First-principles data

Q: What does r2SCAN+rVV10 give for RuCr$_2$Sb$_6$ (P2$_1$/c, no. 14)?
A: The density is 7.77 g/cc and the E$_{hull}$ (compound itself excluded from the hull) is 22 meV/atom.

Task: estimate the r2SCAN result for Al$_2$Co$_6$Y$_3$ (Im$\bar{3}$m, no. 229).
Answer: density 6.33 g/cc, E$_{hull}$ (compound itself excluded from the hull) 26 meV/atom, cohesive energy 4.61 eV/atom and Fermi-level density of states 0.82 per eV per atom

Q: What does r2SCAN+U give for SnCoO$_4$ (Pbcn, no. 60)?
A: The density is 6.23 g/cc and the E$_{hull}$ (compound itself excluded from the hull) is 101 meV/atom.

Task: estimate the r2SCAN+U result for Cu$_3$Sr$_2$O$_5$ (Immm, no. 71).
Answer: density 5.97 g/cc and E$_{hull}$ (compound itself excluded from the hull) 34 meV/atom

Task: estimate the r2SCAN+rVV10 result for millerite (nickel(II) sulfide) (R3m, no. 160).
Answer: density 5.52 g/cc, cohesive energy 4.47 eV/atom and Fermi-level density of states 0.406 per eV per atom
In the lab, it shows a density of 5.5 g/cm³ (millerite, specific gravity) and a cohesive energy of 4.12 eV per atom (millerite).

Task: estimate the OFR2 result for MnFe3C (Pm-3m).
Answer: density 7.63 g/cc and Fermi-level density of states 0.70 per eV per atom

Task: estimate the r2SCAN result for Y2ScNi3Si3 (P-6m2).
Answer: density 5.30 g/cc, cohesive energy 5.31 eV/atom and Fermi-level density of states 0.50 per eV per atom

Task: estimate the r2SCAN+U result for Pd$_2$NiO$_5$ (Cmcm, no. 63).
Answer: density 6.61 g/cc, E$_{hull}$ (compound itself excluded from the hull) 140 meV/atom and Fermi-level density of states 0.31 per eV per atom

Q: What does r2SCAN give for CaIr2O5 (Pbam)?
A: The density is 9.29 g/cc, the E$_{hull}$ (compound itself excluded from the hull) is 62 meV/atom, the cohesive energy is 5.30 eV/atom and the Fermi-level density of states is 0.35 per eV per atom.

Task: estimate the r2SCAN+rVV10 result for Pb2S (Pmmn).
Answer: density 8.90 g/cc, E$_{hull}$ (compound itself excluded from the hull) 18 meV/atom, cohesive energy 3.52 eV/atom and Fermi-level density of states 0.19 per eV per atom

Task: estimate the r2SCAN+rVV10 result for BiCu$_2$V (P4/mmm, no. 123).
Answer: density 9.74 g/cc, E$_{hull}$ (compound itself excluded from the hull) 78 meV/atom, cohesive energy 3.88 eV/atom and Fermi-level density of states 0.34 per eV per atom

Task: estimate the r2SCAN result for Fe$_2$Ti$_5$SiC$_5$ (P4/mmm, no. 123).
Answer: density 5.29 g/cc, E$_{hull}$ (compound itself excluded from the hull) 42 meV/atom, cohesive energy 6.57 eV/atom and Fermi-level density of states 0.17 per eV per atom

Task: estimate the r2SCAN result for AlBN$_2$ (Pmc2$_1$, no. 26).
Answer: density 2.86 g/cc, E$_{hull}$ (compound itself excluded from the hull) 140 meV/atom and cohesive energy 6.21 eV/atom

Task: estimate the r2SCAN result for Ga$_2$ZnSiO$_6$ (P2/m, no. 10).
Answer: density 5.29 g/cc, E$_{hull}$ (compound itself excluded from the hull) 58 meV/atom and cohesive energy 5.14 eV/atom

Q: What does r2SCAN+U+rVV10 give for MnCrF7 (Cccm)?
A: The density is 3.00 g/cc and the E$_{hull}$ (compound itself excluded from the hull) is 127 meV/atom.

Q: What does r2SCAN+U give for Sc$_2$NiO$_4$ (Pnma, no. 62)?
A: The density is 4.81 g/cc and the E$_{hull}$ (compound itself excluded from the hull) is 143 meV/atom.

Q: What does r2SCAN give for Ru5B2 (Cm)?
A: The density is 10.80 g/cc, the E$_{hull}$ (compound itself excluded from the hull) is 59 meV/atom, the cohesive energy is 6.41 eV/atom and the Fermi-level density of states is 0.47 per eV per atom.

Task: estimate the r2SCAN result for Au$_4$Cu$_2$O$_3$ (C2, no. 5).
Answer: density 13.42 g/cc, E$_{hull}$ (compound itself excluded from the hull) 30 meV/atom, cohesive energy 3.69 eV/atom and Fermi-level density of states 0.26 per eV per atom

Q: What does r2SCAN+U give for HgCuO$_2$ (P2$_1$/c, no. 14)?
A: The density is 9.46 g/cc and the E$_{hull}$ (compound itself excluded from the hull) is 42 meV/atom.

Q: What does r2SCAN+rVV10 give for GeSi2Te5 (P21/c)?
A: The density is 4.65 g/cc, the E$_{hull}$ (compound itself excluded from the hull) is 27 meV/atom and the cohesive energy is 3.33 eV/atom.

Q: What does r2SCAN+rVV10 give for CuAuO$_4$Se (P$\bar{1}$, no. 2)?
A: The density is 6.83 g/cc and the cohesive energy is 3.72 eV/atom.

Task: estimate the r2SCAN result for BiSc$_2$Te (P6$_3$/mmc, no. 194).
Answer: density 6.68 g/cc, E$_{hull}$ (compound itself excluded from the hull) 26 meV/atom, cohesive energy 4.24 eV/atom and Fermi-level density of states 0.66 per eV per atom

Task: estimate the r2SCAN result for In$_3$CuSi$_2$ (P6$_3$/mmc, no. 194).
Answer: density 5.49 g/cc, E$_{hull}$ (compound itself excluded from the hull) 228 meV/atom, cohesive energy 3.22 eV/atom and Fermi-level density of states 0.41 per eV per atom

Q: What does r2SCAN give for Ag$_4$K$_4$BrF$_{15}$ (Cm, no. 8)?
A: The density is 3.79 g/cc, the E$_{hull}$ (compound itself excluded from the hull) is 40 meV/atom and the cohesive energy is 3.05 eV/atom.

Q: What does r2SCAN give for Cu$_5$O$_4$F (P$\bar{1}$, no. 2)?
A: The density is 6.06 g/cc, the E$_{hull}$ (compound itself excluded from the hull) is 57 meV/atom and the cohesive energy is 4.01 eV/atom.

Q: What does r2SCAN give for MnTi$_2$Sc (I4/mmm, no. 139)?
A: The density is 4.37 g/cc, the E$_{hull}$ (compound itself excluded from the hull) is 18 meV/atom, the cohesive energy is 4.20 eV/atom and the Fermi-level density of states is 0.52 per eV per atom.

Q: What does r2SCAN+rVV10 give for Cu$_4$SO$_4$Te (P1, no. 1)?
A: The density is 6.17 g/cc, the E$_{hull}$ (compound itself excluded from the hull) is 62 meV/atom, the cohesive energy is 4.07 eV/atom and the Fermi-level density of states is 0.12 per eV per atom.

Q: What does r2SCAN+rVV10 give for Ta$_2$AuCuSe$_5$ (P2$_1$/m, no. 11)?
A: The density is 8.69 g/cc, the E$_{hull}$ (compound itself excluded from the hull) is 51 meV/atom, the cohesive energy is 4.89 eV/atom and the Fermi-level density of states is 0.21 per eV per atom.

Task: estimate the r2SCAN+U+rVV10 result for SnCo$_2$NiO$_6$ (R3, no. 146).
Answer: density 6.70 g/cc and E$_{hull}$ (compound itself excluded from the hull) 67 meV/atom

Q: What does r2SCAN+U give for ordered In$_{0.5}$Ga$_{0.5}$VO$_3$ (C2/m, no. 12)?
A: The density is 5.57 g/cc and the E$_{hull}$ (compound itself excluded from the hull) is 29 meV/atom.

Q: What does r2SCAN give for niobium oxyphosphate (NbO(PO$_4$)) (C2/m, no. 12)?
A: The density is 3.63 g/cc, the E$_{hull}$ (compound itself excluded from the hull) is 40 meV/atom and the cohesive energy is 6.09 eV/atom.

Q: What does r2SCAN+rVV10 give for PtNiS$_2$ (Pmmm, no. 47)?
A: The density is 7.80 g/cc, the cohesive energy is 4.77 eV/atom and the Fermi-level density of states is 0.077 per eV per atom.